Q: What does PBEsol on HSE06 geometries give for the N_{O} defect in argutite (GeO2) (charge 0, spin 1/2, about C2v symmetry, nucleus: Ge with 5 O at 1.88 to 1.89 Å and 1 N at 1.93 Å, 1.93 Å from the atom with the most spin)?
A: The ⁷³Ge quadrupolar coupling constant is -15.0 MHz and the N↑ − N↓ in the atom's Voronoi cell is -0.006 electrons.